Computed values

- intermetallic Sc₄RuAg₃(110) [P4/mmm], 4.6 Å thick film: DFT-HSE06 (remark: doubtful: it includes the strain energy of another functional's geometry) surface energy 1.34 J/m2
- orthorhombic copper zinc germanium sulfide, Cu-site Co (Co_Cu), 12.5% Co doping: HLE17 net spin moment of the cell 2.002 μB, largest spin moment on one atom 1.888 μB
- niobium aluminum carbide (NbAlC) [P4/nmm], (110) facet, 4.4 Å thick film: HLE17 (remark: doubtful) density of states within about 0.2 eV of the Fermi level 0.457 states/eV per atom
- Sr₂Sb₂O₂S₃ [C2/m], neutral O vacancy defect (Vac_O), 27-atom supercell, elemental reference states: DFT-HSE06 defect formation energy 3.69 eV
- Ca2Pd2Bi [C2/c], (010) surface, 11.3 Å film: BLYP (remark: doubtful: it includes the strain energy of another functional's geometry) surface energy 0.43 J/m2
- intermetallic Zn₃Al₃Ga₂ [R3̄m]: DFT-HSE06 (remark: doubtful: it relaxed to a cell whose proportions differ from the given one's by over 8%) energy of formation 0.04 eV/atom
- mercury strontium zinc oxide (Hg₄SrZn₃O₈) [R3̄m]: MACE-MPA-0+D3(BJ) (machine-learned potential) shear modulus (Hill average) 16.56 GPa, Young's modulus (Hill average) 46.85 GPa, elastic constant C11 122.6 GPa, elastic constant C12 52.99 GPa, elastic constant C13 62.20 GPa, elastic constant C33 279.9 GPa
- intermetallic Ti₂Ir₃Rh₃ [P6̄m2], Ti-site vanadium (site 2 of 2), 1/6 substitution: r2SCAN+rVV10 substitution energy 0.90 eV
- yttrium scandium indium nitride (YSc₂InN₄) [Imma], (110) facet, 4.6 Å thick film: DFT-r2SCAN ionization energy 3.71 eV
- platinum digermanide (PtGe₂) [P1̄], neutral Pt antisite on the Ge site (Pt_Ge) (site 1 of 2), in the germanium-rich limit, using a cell of 36 atoms: optB88-vdW (remark: doubtful: it includes the strain energy of another functional's geometry) defect formation energy 2.00 eV
- calcium cobalt palladium germanide (CaCoPdGe₂) [I4̄m2], neutral Ge antisite on the Pd site (Ge_Pd), 25-atom supercell: PBEsol+DMFT largest lasting moment of a d shell in the paramagnet 0.435 μB, largest instantaneous moment of a d shell 1.448 μB
- intermetallic Pt₈Al(100) [I4/mmm], 16.5 Å thick film: DFT-HSE06 (remark: doubtful: it includes the strain energy of another functional's geometry) surface energy 2.19 J/m2